Computed values

We ran PET-OMat-S (machine-learned potential) on rhombohedral B6N5P [R3, No. 146] and found that its volume is 7 Å³ per atom. When rhombohedral Hf5CAs4 [R-3m, No. 166] is calculated with PBEsol, the volume is 18 Å³ per atom.